Simulation summary

Q: What does HSE06+D3 give for zinc-blende boron arsenide?
A: The Γ-point TO mode frequency is 739 cm^-1.
Experimentally, it has a zone-centre TO phonon of 704 cm⁻¹ (zincblende, 11B-dominated mode in natural-isotope BAs, no LO-TO splitting observed, Raman spectroscopy).

Task: estimate the r²SCAN result for hübnerite (manganese(II) tungstate) (remark: the highest polar mode's).
Answer: Γ-point TO mode frequency 831 cm^-1

Q: What does r2SCAN0 give for layered LCO (remark: the highest polar mode's)?
A: The Γ-point TO mode frequency is 656 cm^-1.

Q: What does HSEsol give for xenotime yttrium orthophosphate (#141) (remark: the highest polar mode's)?
A: The Γ-point TO mode frequency is 1090 cm^-1.

Q: What does optB88-vdW give for diamond-cubic Ge (Fd-3m)?
A: The Γ-point TO mode frequency is 272 cm^-1 and the zone-center LO phonon frequency is 272 cm^-1.
In experiments on Ge (Fd-3m), the zone-centre TO phonon is 37.3 meV (zone-centre optical phonon) and the zone-centre LO phonon is 301 cm⁻¹ (300 K).

Q: What does vdW-DF-cx give for ytterbium monotelluride (YbTe) (#225)?
A: The Γ-point TO mode frequency is 125 cm^-1.
In the lab, it shows a zone-centre TO phonon of 98 cm⁻¹ (IR).

Task: estimate the PBE+D3 result for gallium antimonide-I.
Answer: Γ-point TO mode frequency 221 cm^-1
Experimentally, it has a zone-centre TO phonon of 231 cm⁻¹ (zincblende, 4 K).

Task: estimate the RPBE result for zinc-blende cuprous chloride.
Answer: Γ-point TO mode frequency 98.0 cm^-1
In the lab, CuCl (F-43m) shows a zone-centre TO phonon of 181 cm⁻¹ (single crystal).